Calculated properties

r²SCAN+rVV10 run on Br8 Pa1 Sr1 Tl2 (P2/m, monoclinic) finished: formation energy = -1.57 eV per atom
DFT (r2SCAN) run on Ti6AgSb2 (P-62m) finished: net μ_spin (SOC) = 0.00 μB per formula unit